First-principles data

When GaN is calculated with GW (G0W0@PBE), the calculated bandgap energy is 3.09 eV. Experimentally, GaN (P63mc) has a band gap of 3.4 eV (bulk).